formula & symmetry & system & method & remark & result \\
\hline
third transition state in the aqueous cleavage of the Si-O bond of Si(OH)2-O in the ring Si(OH)2O(SiH2O)2 (a cluster model of strained SiO2) by water (helped by H3PO4) & - & 3 further explicit waters, etchant at 1 mol/L, associative path; at this point: Si-O breaks and H transfer & ωB97M-V/SMD//B3LYP-D4 & - & Si-O Wiberg bond order (bond to the leaving group) 0.37; q_IAO(central Si) 1.87 e; IAO charge q(O) of the leaving atom -0.91 e \\
RuH2* on Al-terminated RuAl(100) & - & - & r²SCAN+rVV10//rev-vdW-DF2 & the same calculation in rev-vdW-DF2 missed its lab check & energy of formation from Ru(s) and H2(g) 0.13 eV \\
CH3O overlayer on tetragonal WSi2(112) with Si termination & - & 1.24 nm² cell & r²SCAN+rVV10//rev-vdW-DF2 & not checked against measurements; the surface itself rearranges; may be far too high, as forms that rebuild the surface were set aside & average formation energy per adsorbate at a coverage of 11.3 nm⁻², relative to gas-phase CH4, H2O and H2 0.40 eV \\
gaseous BH(PH3)⁺ & - & cation of: hydrido(phosphine)boron & ωB97M-V//ωB97X-D3(BJ) & - & ground state multiplicity M 2 \\
amorphous oxide with a metal composition of In:Ga:Zn = 10:1:1 & - & O atom (bonded to 2 In and 2 Zn; 3.27 Å from the defect) at interstitial H (charge -1; as H on metal; nearest metals In at 1.7 Å, In at 2.2 Å, Zn at 2.3 Å, Zn at 3.4 Å and In at 3.5 Å) & HSE06 on r²SCAN geometries & such values missed their lab check; a learned potential made the glass; usually not the lowest form at this charge; includes a lasting rearrangement of the glass & nuclear quadrupole coupling constant C_Q of ¹⁷O -1.57 MHz \\
reactant complex of the gas-phase reaction HfCp2Cl2 + SiH(OSiH3)3 → Hf(Si(OSiH3)3)Cp2Cl + HCl & - & singlet; second reactant: a molecular model of a hydride; surface modeled: silica & ωB97X-D3(BJ) & - & separation of the hydrogen and chlorine atoms between which the reaction forms a bond 3.21 Å; Mayer bond order of the new H–Cl bond made by the reaction 0.00 \\
the reaction Cu(dmap)2* → Cu(dmap)* + dmap* on Al-terminated θ-CuAl2(001) precovered with 1.6 dmap per nm² & - & 1.83 nm² cell, dmap: 1-dimethylamino-2-propoxide & harmonic transition-state theory on optB88-vdW//rev-vdW-DF2 & the same calculation in rev-vdW-DF2 missed its lab check on clean surfaces' barriers; the layer rearranges into a higher form than its reference, and a lower one may exist; the surface itself rearranges; the barrier may be far too high, as the top wasn't joined to the reactant; no saddle, as the path falls straight to the products; may be too fast, as any rise to the separated fragments isn't counted & log10 of the forward rate constant in s⁻¹ at 200 °C 4.1; log10 of the forward rate constant in s⁻¹ at 300 °C 5.5; log10 of the forward rate constant in s⁻¹ at 400 °C 6.4 \\
tetragonal (P42/nmc) HfO2:Y with Y at a cation-site fraction of 6.25% and compensating V_O at an O-site fraction of 1.56% & - & clamped to the polar phase's (001) plane at +2% biaxial strain, in its own lowest orientation, one quasi-random Hf30Y2O63 cell & HSE06 on r²SCAN+rVV10 geometries & not checked against measurements; the tetragonal cell is distorted, and is tetragonal only on average & calculated band gap E_g (counting any defect levels) 6.03 eV \\
bare Mo(110) slab & - & Cl atom (bonded to 3 Mo of the surface) of the adsorbed product of the step BCl3 → BCl2* + Cl*, coverage 0.89 per nm² & r²SCAN ΔSCF on r²SCAN+rVV10 geometries & not checked against measurements; the product may have lower forms & Cl 2p3/2 binding energy shift relative to Cl bonded to B in gas-phase BCl3 (work function of the adsorbate-free surface added) -2.83 eV; initial-state contribution to the Cl 2p3/2 core-level shift relative to Cl bonded to B in gas-phase BCl3, with the work function of the adsorbate-free surface added 0.59 eV; final-state relaxation contribution to the Cl 2p3/2 chemical shift from chlorine bonded to boron in the free BCl3 molecule, vacuum-referenced by adding the adsorbate-free surface's work function -3.42 eV \\
cubic Al2La & Fd-3m, #227 & C in an interstitial position & RPBE & not checked against measurements & relative formation energy of C (most stable site = 0) under extreme Al-rich conditions, at which a native defect forms at no energy cost 0.34 eV; relative formation energy of C (most stable site = 0) under extreme La-rich conditions, at which a native defect forms at no energy cost 0.00 eV; ΔE_f relative to the most stable C site (midpoint chemical potentials) 0.00 eV \\
Hf2Si2O5N2 in non-crystalline form & - & reaction Si-O + H2O → Si-OH + H-O of one molecule with one Si-O bond, at one 1.59 Å bond picked as typical, with the attacked Si bonded to 3 O and 1 N, and the leaving O to 2 Si at an angle of 171° to the bond, with the molecule beside it, before it reacts & r²SCAN+rVV10 & a learned potential made the glass; other bonds change too & QTAIM charge of the attacked Si center 3.22 e; net Bader charge on the departing O -1.65 e; partial charge (Bader) on the molecule's O -1.34 e; net Bader charge on the transferring H 0.67 e \\
fluorite-type cobalt disilicide & - & - & RPBE + Boltzmann transport with electron-phonon scattering & the same calculation in r2SCAN missed its lab check & phonon contribution to the electrical resistivity at 295 K 10.5 uOhm cm; EMFP at 295 K (ρλ product / phonon-limited resistivity) 9.03 nm \\
dehydrated a-SiO2 surface carrying free OH groups (1.4 per nm²) alongside strained, exposed Si atoms & - & S atom (in C2H5S; bonded to C, and to Si of the surface; accepting an H bond from O) of reacted EtSH (split into C2H5S (on Si) and H (on O)), coverage 0.69 per nm² & PBEsol ΔSCF on r²SCAN+rVV10 geometries & not checked against measurements; one small patch, and a learned potential made the glass; the surface is metastable, as it has a lower form; other products may be lower & shift in sulfur 2p3/2 binding energy from that of sulfur bonded to hydrogen and carbon in ethanethiol vapour -0.90 eV \\
amorphous oxide with a metal composition of In:Ga:Zn = 1:1:4 & - & O atom (bonded to 4 Zn; 3.23 Å from the defect) at an O vacancy (charge 0; the missing O was bonded to 4 Zn; nearest metals Zn at 1.5 Å, Zn at 1.8 Å, Zn at 1.9 Å, Zn at 3.2 Å and Zn at 3.3 Å) & HSE06 on r²SCAN geometries & such values missed their lab check; a learned potential made the glass & nuclear quadrupole coupling constant C_Q of ¹⁷O -1.88 MHz \\
phosphorus–gold neutral-atom pair in isolation & - & lowest electronic state found, head-on collision, by centre-of-mass energy & scalar-relativistic ωB97M-V & not checked against measurements & r_min at 1 eV 1.742 Å; r_min at 3 eV 1.665 Å; r_min at 10 eV 1.508 Å; r_min at 30 eV 1.305 Å; r_min at 100 eV 1.055 Å; r_min at 300 eV 0.828 Å \\
regular Al-O bond near the interface of Al2O3 on Al0.25Ga0.75N(0001) & - & 1.6 Å into the amorphous Al2O3 from interface 1, the Ga face, (0001), of Al0.25Ga0.75N against Al2O3, total charge 0, reaction: among the atoms of Al-O + HF, a step that breaks O-Al, Al-F, O-H and Al-F and forms O-H, O-Al, Al-F and Al-F & r²SCAN+rVV10 + transition-state theory with a kT/h prefactor & one path at one site in one model; a more direct path may be much lower; not checked against measurements & log₁₀ of the forward reaction rate (s⁻¹) including zero-point energy at 125 °C -18.0; log₁₀ of the forward reaction rate (s⁻¹) including zero-point energy at 400 °C -5.1; log10 of the backward rate constant in s⁻¹, including ZPE correction, at 125 °C 9.7; log10 of the backward rate constant in s⁻¹, including ZPE correction, at 400 °C 11.3 \\